{"formula": "cubic perovskite RbPbCl₃", "xc": "r2SCAN+rVV10", "formation enthalpy [eV per atom]": -1.73}